1. Ge2PbSi [No. 115], P222 order: PBE (remark: doubtful: it includes the strain energy of another functional's geometry) energy relative to the ordered P-4m2 structure -0.057 meV per atom